DFT results

* La2ScIr4Sb3 (No. 21), substitutional Cu impurity at the Ir site (CuIr) (site 1 of 3), 1 in every 12 substituted: DFT (r2SCAN) cell parameter a 6.165 Å, lattice parameter b 6.219 Å, c 11.26 Å, mean dopant-site bond length (CN = 4) 2.579 Å, atomic volume change ΔΩ/Ω0 0.316 %
* Zn5SeTe4 (No. 119), (100)-oriented surface, film 6.4 angstroms in thickness: hybrid DFT (HSE06) calculated Eg (direct) 2.386 eV
* W4Ni9 (No. 166), (10-11)-oriented surface, film 7.9 angstroms in thickness: hybrid DFT (HSE06) vacuum work function 4.6 eV
* Ag2AlGaSTe3 (No. 1): DFT-PBEsol harmonic average of the effective mass of holes over crystal directions 0.204 m_0, shear modulus (VRH average) 18.20 GPa, E_VRH 49.00 GPa, Ag2Ga2STe3–Ag2Al2STe3 mixing energy (C2 endmembers as reference) 0.642 meV/atom, Poisson's ratio (Hill) 0.346, aggregate compressional wave velocity VP 3.738 km s⁻¹